With LDA on r²SCAN+rVV10 geometries, we obtain for a slab model of the orthorhombic Pca21 HfO2 (100) surface (free-standing, 6 cation layers) (polar axis c, 1×2 cell, bare, doped with 2 La for Hf and 1 O vacancy per 51 Å² cell, dopants in the middle layers) (remark: not checked against measurements; the doped film is only metastable) a ΔE_sol(La) (hex. La2O3 in, monoclinic HfO2 out) of 0.876 eV per La and a magnitude of the doping-induced change in the vacuum-level step of 0.73 eV.
Calculations on a free-standing (-111) film of 6 cation layers cut from monoclinic (P21/c) ZrO2 (bare, doped with 2 La for Zr and 1 O vacancy per 44 Å² cell, dopants in the second cation layer) with LDA on r²SCAN+rVV10 geometries (remark: not checked against measurements) yield a ΔE_sol(La) (hex. La2O3 in, monoclinic ZrO2 out) of 0.422 eV per La and an E_vac offset change vs. undoped film (dopant-side face − far face) of -0.67 eV.